Simulation summary

Within rev-vdW-DF2, the reaction SiC(CH3)(CHC(CH3)(O))(O)* → acac* + Si* on Rh(100) (acac: acetylacetonate) (remark: this method missed its lab check) is found to have an activation energy from the adsorbed reactant of 0.06 eV.

Within r2SCAN+rVV10//rev-vdW-DF2, the surface reaction Ir(acac)3* -> Ir(CH3C(O)CC(CH3)O)(acac)2* + H* on the (211) surface of Ir precovered with 5.5 H per nm² (1.82 nm² cell, acac: acetylacetonate) (remark: the same calculation in rev-vdW-DF2 missed its lab check on clean surfaces' barriers) is found to have an activation energy from the adsorbed reactant of 1.02 eV and a transition-state destabilization relative to the clean surface, both energies referenced to the gas (positive = less stable) of 1.85 eV.